{"formula": "SnPtO4", "sg": "I41md", "case": "(110) surface, 9.3 Å film", "xc": "DFT (LDA)", "electron affinity (EA) [eV]": 6.7}
{"formula": "Mo3S5Te", "case": "sheet", "xc": "DFT-PBEsol", "remark": "doubtful", "electron affinity (EA) [eV]": 3.7}
{"formula": "CaBi2O4", "sg": "C2/m", "case": "(110) surface, 13.3 Å film", "xc": "DFT-r2SCAN", "electron affinity (EA) [eV]": 3.4}
{"formula": "Zn3HgCdTe5", "sg": "#160", "case": "(11-20)-oriented surface, 6.6 Å film", "xc": "BEEF-vdW", "electron affinity (EA) [eV]": 4.0}